DFT results

In3AlAs4 (P-43m), Pt on Al's site, an ordered alloy by DD-RSH-CAM (remark: a lower state may be missing) -> emission width at 300 K (electron capture at charge +1) 0.19 eV
α-cristobalite SiO2(101) with 4.9 single silanols per nm², band of the bend of OH bonded to Hf (one mode per cell) at the reacting site after the step O-Hf(OMe)3* + H2O → O-Hf(OH)(OMe)2* + MeOH (earlier: Hf(OMe)4 monomer binds at O-H and loses OMe as MeOH), 1.6 nm² cell by r2SCAN+rVV10 (remark: not checked against measurements; the product may have lower forms; less sure, as it couples to atoms that were held) -> infrared intensity (per cell, field normal to the surface) 6.7 km/mol
amorphous In-Ga-Zn oxide (In:Ga:Zn = 3:2:1), Zn atom (bonded to 5 O; 2.94 Å from the defect) at an O vacancy (charge 0; the missing O was bonded to 2 In, 1 Ga and 1 Zn; nearest metals Ga at 1.5 Å, In at 2.1 Å, In at 2.6 Å, Zn at 2.9 Å and Zn at 3.0 Å) by r²SCAN (remark: such values missed their lab check; a learned potential made the glass) -> quadrupole coupling C_Q of ⁶⁷Zn 30.5 MHz, field-gradient asymmetry η 0.47
4H-silicon carbide (P63mc, no. 186), B_C–F_i complex, 4H polytype, charge +4, Cs symmetry, atom: the defect's B, with 3 C and 3 Si as neighbours by PBEsol at r2SCAN's lattice -> single-atom (Einstein) wavenumber (stiffest axis, with all other atoms held, 96-site cell, one k-point) 572 cm-1
reaction (CH3)2NNH2* → N(CH3)2* + NH2* on Ir(111) precovered with 1.9 hfac per nm², 1.61 nm² cell, hfac: hexafluoroacetylacetonate by harmonic transition-state theory on r2SCAN+rVV10//rev-vdW-DF2 (remark: the same calculation in rev-vdW-DF2 missed its lab check on clean surfaces' barriers; any barrier to entering the layer is left out; may be too fast, as any rise to the separated fragments isn't counted) -> log10 of the reaction probability per collision from the gas (300 °C, if the layer doesn't block it) 0.0
bare Co(0001), reaction CCTBA → CO* + C11H10Co2O5* (dissociative adsorption), 0.84 nm² cell by r2SCAN+rVV10 (remark: this method missed its lab check on barriers; crowded by its periodic images) -> activation barrier (from the adsorbed state) 0.45 eV, transition-state energy (relative to the separated reactants) -2.41 eV, reverse barrier 0.53 eV, overall barrier (largest rise from any state to a later one) 0.45 eV
bare (10-10) surface of GaN, etch step *GaBr + HBr(g) → *GaBr-Br + H (on 1 N), where Br is shared with Ga (HBr splitting its H-Br bond; once the site has reacted with 1 HBr), 0.99 nm² slab model by RPBE//r2SCAN+rVV10 (remark: not checked against measurements) -> adsorption energy before reaction (negative if bound) -0.21 eV
complex of one oxygen vacancy and 2 hydrogen atoms near the a-HfO2/a-Al2O3 interface, 0.1 Å into the a-Al2O3 from interface 1 by HSE06 (remark: one site in one model; the passivant doesn't stay bonded at the defect; this method missed its lab check) -> isotropic Al-27 hyperfine coupling of the atom with the most spin (charge state +3) 720.4 MHz
cubic boron arsenide (F-43m, no. 216), Si_As–H_i complex, most stable configuration of each charge state by HSE06 (remark: it may have changed its form; not checked against measurements) -> change in formation energy at +2% biaxial strain in the (001) plane in the most favourable orientation (charge 0) -144 meV
the aqueous cleavage of the Si-H bond of Si(OH)3-H by NH2O⁻, 3 further explicit waters, etchant at 1 mol/L, associative path by LC-ωPBE-D3(BJ)/SMD//B3LYP-D4 (remark: this method missed its lab check) -> Gibbs energy of the reactant complex relative to the separated reactants (25 °C) -27.0 kJ/mol, Gibbs energy of the first transition state relative to the separated reactants (Si-O forms, 25 °C) 14.7 kJ/mol, Gibbs energy of the first intermediate relative to the separated reactants (adduct, 25 °C) 3.1 kJ/mol, Gibbs energy of the second transition state relative to the separated reactants (Si-H breaks, 25 °C) 43.4 kJ/mol, Gibbs energy of the second intermediate relative to the separated reactants (with the bond broken and a new group on the center, 25 °C) 18.6 kJ/mol, Gibbs energy of the product complex relative to the separated reactants (25 °C) -89.3 kJ/mol
amorphous Ga-Zn oxide (Ga:Zn = 1:1), O atom (bonded to 2 Ga and 2 Zn; 3.71 Å from the defect) at an O vacancy holding two H (charge +2; as one H on metal and a hydroxyl; the missing O was bonded to 2 Ga and 1 Zn; nearest metals Zn at 1.7 Å, Ga at 1.8 Å, Ga at 3.0 Å, Ga at 3.1 Å and Ga at 3.6 Å) by LAK on r2SCAN geometries (remark: such values missed their lab check; a learned potential made the glass; includes a lasting rearrangement of the glass) -> quadrupole coupling C_Q of ¹⁷O 2.78 MHz
amorphous oxide with a metal composition of In:Ga:Zn = 1:1:2, In atom (neighbours O at 2.06, 2.13, 2.15 and 2.23 Å; H at 1.93 Å; nearest metal Zn at 3.03 Å; 1.93 Å from the defect) at an O vacancy holding one H (charge 0; as H on metal; the missing O was bonded to 2 In and 2 Zn; nearest metals In at 2.0 Å, Zn at 2.1 Å, In at 2.2 Å, Zn at 2.2 Å and Zn at 3.5 Å) by LAK on r2SCAN geometries (remark: not checked against measurements; a learned potential made the glass; the isotropic part lacks core polarization; this form is never the stable one in HSE06) -> isotropic ¹¹⁵In hyperfine coupling 227 MHz, principal ¹¹⁵In hyperfine value (smallest in size) 212 MHz, principal ¹¹⁵In hyperfine value (middle in size) 215 MHz, principal ¹¹⁵In hyperfine value (largest in size) 253 MHz